Computed values

1. N2H4 adsorbed on Ru(0001) precovered with 1.3 dmpd per nm², 1.59 nm² cell, dmpd: 2,4-dimethylpentadienyl: optB88-vdW//rev-vdW-DF2 (remark: the same calculation in rev-vdW-DF2 missed its lab check on clean surfaces) E_ads (negative if bound) -1.36 eV